Simulation summary

r2SCAN meta-GGA run on Rh4Pt5Zn in P4/mmm finished: plasma frequency = 5.53 eV, rms Fermi velocity = 3.68 ×10⁵ m/s, resistivity times mean free path = 6.86 ×10⁻¹⁶ Ω m², lowest plasma frequency = 3.81 eV, highest plasma frequency = 6.21 eV, resistivity times mean free path along best axis = 5.24 ×10⁻¹⁶ Ω m²
r²SCAN+rVV10 shifted to the HSE06 gap run on C14H16 in P-1 finished: refractive index at 589 nm (at 43° from c) = 1.67, refractive index at 589 nm (at 28° from a) = 1.69, refractive index at 589 nm (at 23° from b) = 1.82
r2SCAN meta-GGA run on Sc5TiAu4 in P4/mmm finished: bulk modulus = 101 GPa
r2SCAN meta-GGA run on Fe2CoIr3 in Cmmm finished: field gradient Vzz (Co) = -14.8 ×10²¹ V/m², field gradient's asymmetry (Co) = 0.01, quadrupole coupling size (Co) = 150 MHz, highest NQR line (Co) = 32.1 MHz
r2SCAN meta-GGA run on NiRu2Al3 in P4/mmm finished: plasma frequency = 5.51 eV, rms Fermi velocity = 5.43 ×10⁵ m/s, resistivity times mean free path = 9.98 ×10⁻¹⁶ Ω m², lowest plasma frequency = 4.36 eV, highest plasma frequency = 6.00 eV, resistivity times mean free path along best axis = 8.24 ×10⁻¹⁶ Ω m²
r2SCAN meta-GGA run on BaMnN3 in Cmcm finished: resistivity times mean free path along worst axis = 922 ×10⁻¹⁶ Ω m²
r²SCAN+U run on Ba2CaCuFe2F14 in C2/c finished: hole mass (along b) = 18 m_e
r2SCAN meta-GGA run on Ca3AgAu3 in Imm2 finished: states at the Fermi level = 0.43 per eV per atom
r2SCAN meta-GGA run on ScZnIn in P63mc finished: quadrupole coupling size (Zn) = 6.44 MHz, highest NQR line (Zn) = 1.93 MHz, field gradient Vzz (In) = 6.43 ×10²¹ V/m², field gradient's asymmetry (In) = 0.00, quadrupole coupling size (In) = 120 MHz, highest NQR line (In) = 20.0 MHz
HSE06 hybrid DFT run on Li2CaGeBr6 in C2/c finished: calculated least direct gap = 4.46 eV, calculated band gap with spin-orbit coupling = 4.41 eV
r2SCAN meta-GGA run on Ba2Ga5Sn3 in C2/c finished: bulk modulus = 48 GPa
r2SCAN meta-GGA run on CaAu6Zn in P4/mmm finished: formation energy = -0.34 eV per atom